{"compound": "thermally driven ALD of molybdenum on Mo(321) with [Mo(η5-C5H5)(CO)2(NO)] in the first half-cycle and H2O in the second", "system": "doses: 10 Pa for 2 s then 100 Pa for 10 s, with 5 s purges", "method": "a mean-field microkinetic model on r²SCAN+rVV10//rev-vdW-DF2 (worse than guessing on published processes)", "remark": "this model missed its lab check; every site acts as a step edge in the model; the model has no sink for the precursor's carbon, so any that stays limits growth; saturation is unsure, as dense layers rebuild the surface; self-limited growth, with solid MoO2 favoured", "net Mo growth per cycle at 300 °C [atoms/nm²]": 2.0}